Computed values

cubic intermetallic WCu3 (space group Pm-3m), at the lattice parameters of WRu3 | N12 | calculated band gap: 0.00 eV